First-principles data

Within DFT-PBEsol, Li2LaAlO4 [#121] (+0.8% biaxial strain parallel to (110)) is found to have a lowest optical phonon frequency at Γ (imaginary shown as negative) of 170.8 cm⁻¹, a mean electronic dielectric constant ε_∞ of 3.844 and a polarization-averaged long-wavelength refractive index of 1.961.